Simulation summary

1. Mo2STe3 (Imm2), under biaxial strain of +1% in the (010) plane, other dimensions fixed: rev-vdW-DF2 electron effective mass 0.64 m_e
2. GaAlBN3 (Cm): r²SCAN+D3(BJ) direction-averaged hole mass mh (harmonic mean) 0.852 m_e
3. Nb3Si (Pm-3m): LDA (remark: doubtful: the k-mesh, or the interpolation on it, may be too coarse) N(E) within ~0.2 eV of EF 0.930 states/eV per atom, mean magnitude of the group velocity on the Fermi surface 3.091 10⁵ m/s
4. Cs3As (Fm-3m): LDA electron effective mass 0.36 m_e
5. SrPbGe2O6 (P4/mmm): PBE (remark: doubtful: it includes the strain energy of another functional's geometry) ΔHf -1.70 eV per atom
6. AlInO3 (R-3c): SevenNet-0 (machine-learned potential) bulk modulus 172 GPa
7. BaSb2 (Pa-3): PBEsol ΔHf -0.26 eV per atom
8. MgGeBr6, sheet: PBEsol E_vac − E_CBM 5.40 eV